First-principles data

r2SCAN predicts that Co replacing Ni (next to 11 Ni and 1 P) in tetragonal Ni8P (I4/mmm, no. 139) (1 out of 24) has a substitution energy E_sub of 0.11 eV.

HSE06+D3(BJ) gives P replacing Se (site 1 of 2) in rhombohedral Pd3Se4 (R-3m, no. 166) (1 out of 16) a substitution energy E_sub of 0.77 eV.

rVV10 predicts that K substituting for La in LaCu4In (F-43m) (1 in 4) (remark: doubtful: it includes the strain energy of another functional's geometry) has a substitution energy E_sub of 2.19 eV.

HSE06 predicts that O replacing N (next to 2 Al, 3 In and 1 Sc) in monoclinic Sc2In3AlN6 (P2/m, no. 10) (1 out of 12) (remark: doubtful: it includes the strain energy of another functional's geometry) has a substitution energy E_sub of -1.70 eV.

BEEF-vdW predicts that N substituting for O (site 4 of 5) in LiHFeAsO5 (P-1) (1 in 20) (remark: not the ground state; doubtful: it includes the strain energy of another functional's geometry) has a substitution energy E_sub of 4.15 eV.

PBEsol predicts that Li replacing Zn in hexagonal NbIrZn (P-62m, no. 189) (1 out of 9) has a substitution energy E_sub of 0.65 eV.

r2SCAN+rVV10 predicts that In replacing Zn (site 1 of 5) in trigonal CdZn5SSe5 (P3m1, no. 156) (1 out of 15) has a substitution energy E_sub of 1.55 eV.

WC gives N replacing P (site 1 of 4) in monoclinic Ga5AlP4As2 (Pm, no. 6) (1 out of 8) (remark: doubtful: it includes the strain energy of another functional's geometry) a substitution energy E_sub of 1.15 eV.